Computed values

[r2SCAN+rVV10] Ge(BF4)2 in C2/m (remark: elastically unstable): C44 = 8.0 GPa, C55 = 26.2 GPa, C66 = 6.3 GPa, C15 = -7.6 GPa, C25 = -14.2 GPa, C35 = -5.3 GPa